SiO₂ on the {0001} faces of 4H-SiC, Si atom (bonded to 1 F at 1.59 Å and 3 C at 1.86 to 1.89 Å; bonded to the added F; 0.8 Å into the 4H-SiC from the interface at the Si face (0001) of 4H-SiC) at a Si dangling bond (backed by three C) with added F (charge 0; 0.1 Å into the 4H-SiC from the interface at the Si face (0001) of 4H-SiC) in a stack; r2SCAN ΔSCF on HSE06 geometries (remark: atoms' shifts narrowly missed their lab check; one small model of the interface; the frozen core made Si's shifts 12% too large in test molecules); Si 2p XPS chemical shift from the mean binding energy in the defect-free 4H-SiC interior 0.78 eV
the aqueous cleavage of the Si-O bond of Si(OPO(OH)2)(OSiH3)2-OSiH3 (a cluster model of SiO2) by H3PO4, 3 further explicit waters, etchant at 1 mol/L, associative path; r2SCAN-D4/SMD//B3LYP-D4 (remark: this method missed its lab check); Gibbs free energy barrier at 25 °C (largest rise from the reactants or any preceding minimum) 49.8 kJ mol⁻¹; log10 k (Eyring, per bond, k in s⁻¹, 25 °C, 1 M etchant) 4.1
amorphous InGaZnO4, Ga atom (bonded to 5 O; 3.35 Å from the defect) at an O vacancy (charge +2; the missing O was bonded to 2 In and 2 Zn; nearest metals Zn at 2.1 Å, In at 2.3 Å, In at 2.4 Å, Zn at 2.6 Å and Ga at 3.2 Å); HSE06 on r2SCAN geometries (remark: such values missed their lab check; a learned potential made the glass); ⁷¹Ga NMR quadrupolar coupling parameter C_Q -15.8 MHz
otherwise hydrogen-covered silicon (001)-(2×1) surface, reaction SiH3CH3(g) → SiH3* + CH3* (dissociative adsorption; SiH3 goes to the Ge atom and CH3 to the Si atom) at the two atoms of one dimer (bare Si and bare Ge), slab model with a 2.36 nm² lateral cell; transition-state theory on RPBE//r2SCAN+rVV10 (remark: r2SCAN+rVV10 missed its lab check on barriers); lg(r/s⁻¹) per free surface site, gas → TS, 1 Torr, 400 °C -10.7; lg(r/s⁻¹) per free surface site, gas → TS, 1 Torr, 600 °C -7.9; lg(r/s⁻¹) per free surface site, gas → TS, 1 Torr, 800 °C -6.0; lg(r/s⁻¹) per free surface site, gas → TS, 1 Torr, 1000 °C -4.7